Calculated properties

We ran DFT (r2SCAN) on ZnAl2GeN4 (Cmc2_1) and found that its net moment is 0.00 μB/atom. When SbI (C2/m) is calculated with optB86b-vdW, the net moment is 0.00 μB/atom. We ran DFT (r2SCAN) on CeHfNi8B2 (P6/mmm) and found that its net moment is 0.00 μB/atom. We ran r2SCAN+rVV10 on TiOF (Cmmm) and found that its net moment is 0.00 μB/atom. We ran DFT (r2SCAN) on YPdCdGe2 (I-4m2) and found that its net moment is 0.00 μB/atom. When Li4As2O7 (C2) is calculated with DFT (r2SCAN), the net moment is 0.00 μB/atom. When CaNiO3 (Pnma) is calculated with r2SCAN+U, the net moment is 0.00 μB/atom. We ran rev-vdW-DF2 on KH2SeI (Pmma) and found that its net moment is 0.00 μB/atom. When BeV2O6 (C2) is calculated with DFT (r2SCAN), the net moment is 0.00 μB/atom. We ran PBE0 on t-HfO2 and found that its net moment is 0.00 μB/atom. When K2Co2O5 (C2/c) is calculated with r2SCAN+U, the net moment is 0.00 μB/atom. When ScCuSi (P-62m) is calculated with DFT (PBE), the net moment is 0.00 μB/atom. We ran DFT (r2SCAN) on Zr8B3 (I4/mmm) and found that its net moment is 0.34 μB/atom. When Bi2MnFeO6 (P1) is calculated with r2SCAN+U, the net moment is 0.10 μB/atom. When La2MnCrO6 (C2/m) is calculated with r2SCAN+U, the net moment is 0.00 μB/atom. We ran r2SCAN+rVV10 on KRu2Sb2 (I4/mmm) and found that its net moment is 0.00 μB/atom.